{"formula": "S-decorated Σ3(111)/[1-10] coherent twin GB in fcc-Rh", "case": "dopant on Rh site, 3.2 dopant atoms/nm²", "xc": "LAK + Landauer transport", "remark": "the same calculation in r2SCAN missed its lab check on pure metals' clean boundaries; may not be converged", "additional specific resistance due to the solute [fΩ m²]": 0.258, "area-specific resistance [fΩ m²]": 0.325, "electron reflection coefficient R (mean) [%]": 42.1, "area-normalized Landauer conductance [×10¹⁵ S/m²]": 1.294}
{"formula": "Si on the Ru site at the Σ3 (111)[1-10] symmetric tilt grain boundary of CsCl-type RuAl", "case": "6.49 solutes per nm² of boundary", "xc": "LAK + Landauer transport", "remark": "the same calculation in r2SCAN missed its lab check on pure metals' clean boundaries; the functionals differ widely on the added resistance; may not be converged", "additional specific resistance due to the solute [fΩ m²]": 0.34, "area-specific resistance [fΩ m²]": 1.87, "electron reflection coefficient R (mean) [%]": 72.1, "area-normalized Landauer conductance [×10¹⁵ S/m²]": 0.3860}
{"formula": "phosphorus at a Σ5 (001) twist boundary in body-centered cubic molybdenum", "case": "dopant on Mo site, 1.01 dopant atoms/nm²", "xc": "r2SCAN + Landauer transport", "remark": "this method missed its lab check on pure metals' clean boundaries; may not be converged", "additional specific resistance due to the solute [fΩ m²]": 0.010, "area-specific resistance [fΩ m²]": 1.13, "electron reflection coefficient R (mean) [%]": 58.3, "area-normalized Landauer conductance [×10¹⁵ S/m²]": 0.5160}
{"formula": "hcp Ru (10-11)[1-210] symmetrical tilt grain boundary containing N", "case": "solute in interstitial positions, 7.6 per nm² of boundary area", "xc": "PBEsol + Landauer transport", "remark": "the same calculation in r2SCAN missed its lab check on pure metals' clean boundaries", "additional specific resistance due to the solute [fΩ m²]": 0.519, "area-specific resistance [fΩ m²]": 0.803, "electron reflection coefficient R (mean) [%]": 56.5, "area-normalized Landauer conductance [×10¹⁵ S/m²]": 0.7040}
{"formula": "B in the Σ = 5 (310) symmetric tilt boundary of fcc Ir, tilt axis [001]", "case": "solute in interstitial positions, 1.07 per nm² of boundary area", "xc": "PBEsol + Landauer transport", "remark": "the same calculation in r2SCAN missed its lab check on pure metals' clean boundaries; may not be converged", "additional specific resistance due to the solute [fΩ m²]": -0.002, "area-specific resistance [fΩ m²]": 0.782, "electron reflection coefficient R (mean) [%]": 61.7, "area-normalized Landauer conductance [×10¹⁵ S/m²]": 0.7885}
{"formula": "high-Σ asymmetric grain boundary in fcc Cu (Σ75, 52.2°, planes (3 -4 0)/(2 -11 10)) with interstitial F", "case": "site at rank 45 of 62 in descending stability according to a machine-learned interatomic potential, solute atoms per area 1.04 nm⁻²", "xc": "LAK + Landauer transport", "remark": "the same calculation in r2SCAN missed its lab check on pure metals' clean boundaries; the solute changed the boundary's structure", "additional specific resistance due to the solute [fΩ m²]": 0.121, "area-specific resistance [fΩ m²]": 0.323, "electron reflection coefficient R (mean) [%]": 27.3, "area-normalized Landauer conductance [×10¹⁵ S/m²]": 0.8474}
{"formula": "fluorite CoSi2 Σ11 (113)[1-10] symmetric tilt boundary with B replacing Si", "case": "1.07 solutes per nm² of boundary", "xc": "PBEsol + Landauer transport", "remark": "the same calculation in r2SCAN missed its lab check on pure metals' clean boundaries; may not be converged", "additional specific resistance due to the solute [fΩ m²]": -0.15, "area-specific resistance [fΩ m²]": 1.72, "electron reflection coefficient R (mean) [%]": 58.2, "area-normalized Landauer conductance [×10¹⁵ S/m²]": 0.3386}
{"formula": "Ni-site Mg in the Σ5 (310)/[001] symmetric tilt GB of NiAl with the CsCl structure", "case": "1.29 solutes per nm² of boundary", "xc": "PBEsol + Landauer transport", "remark": "the same calculation in r2SCAN missed its lab check on pure metals' clean boundaries; may not be converged", "additional specific resistance due to the solute [fΩ m²]": 0.083, "area-specific resistance [fΩ m²]": 0.639, "electron reflection coefficient R (mean) [%]": 39.1, "area-normalized Landauer conductance [×10¹⁵ S/m²]": 0.6126}
{"formula": "Sc substituting for Al at the asymmetric 35.4° grain boundary (1 -4 1)/(-11 -4 5) (Σ27) in L12 Al3Sc", "case": "lowest arrangement found, 1.88 antisite atoms per nm²", "xc": "LAK + Landauer transport", "remark": "the same calculation in r2SCAN missed its lab check on pure metals' clean boundaries; includes any change in the boundary's own structure", "additional specific resistance due to the solute [fΩ m²]": 0.089}
{"formula": "(101)-twinned MnP-type NiSi with Ni replaced by Cl at the twin boundary", "case": "0.99 solutes per nm² of boundary", "xc": "LAK + Landauer transport", "remark": "the same calculation in r2SCAN missed its lab check on pure metals' clean boundaries; a lower structure may exist; may not be converged", "additional specific resistance due to the solute [fΩ m²]": -0.060, "area-specific resistance [fΩ m²]": 1.70, "electron reflection coefficient R (mean) [%]": 51.2, "area-normalized Landauer conductance [×10¹⁵ S/m²]": 0.3016}
{"formula": "S at the asymmetric 60° grain boundary (-9 3 4)/(-5 -1 20) in C11b MoSi2", "case": "lowest-energy configuration from the search, coverage 3.32 nm⁻²", "xc": "LAK + Landauer transport", "remark": "the same calculation in r2SCAN missed its lab check on pure metals' clean boundaries; the solute changed the boundary's structure; a lower structure may exist; sensitive to the cell, as the crystal has few channels; may not be converged", "additional specific resistance due to the solute [fΩ m²]": 28.5, "area-specific resistance [fΩ m²]": 54.6, "mean probability of electron backscattering into the (-9 3 4) grain for incidence from that grain [%]": 85.1, "mean probability of electron backscattering into the (-5 -1 20) grain for incidence from that grain [%]": 87.0, "area-normalized Landauer conductance [×10¹⁵ S/m²]": 0.01575}
{"formula": "N at the asymmetric 82° grain boundary (-1 3 -2)/(-1 0 1) in C54 TiSi2", "case": "lowest arrangement found, 4.97 solute atoms per nm², with a the shortest axis and c the longest", "xc": "PBEsol + Landauer transport", "remark": "the same calculation in r2SCAN missed its lab check on pure metals' clean boundaries; the solute changed the boundary's structure; a lower structure may exist", "additional specific resistance due to the solute [fΩ m²]": 0.23, "area-specific resistance [fΩ m²]": 2.24, "mean probability of electron backscattering into the (-1 3 -2) grain for incidence from that grain [%]": 58.3, "mean probability of electron backscattering into the (-1 0 1) grain for incidence from that grain [%]": 59.4, "area-normalized Landauer conductance [×10¹⁵ S/m²]": 0.2621}